Computed values

According to r2SCAN on HSE06 geometries, a Ta substitutional on Zr neighboring a N substitutional on O (Ta_Zr–N_O) in m-O2Zr (charge -1, spin 1/2, on the O site with 4 Zr at a mean 2.21 Å, about C1 symmetry, nucleus: Zr with 7 O at 2.05 to 2.29 Å, 3.48 Å from the atom with the most spin) (remark: hardly checked against measurements for such a metal; the isotropic part is numerically unsure by about 3 MHz; the isotropic part lacks core polarization; in a test radical the isotropic part was over 25% off the all-electron value) has an isotropic ⁹¹Zr hyperfine coupling a of -7.36 MHz.